| compound | symmetry | functional | band gap by PBE0 [eV] |
|---|---|---|---|
| cubic Cs₂Sn₂O₃ | I2₁3 | PBE0 | 2.76 |
| orthorhombic TlCaI₃ | Pnma | PBE0 | 4.25 |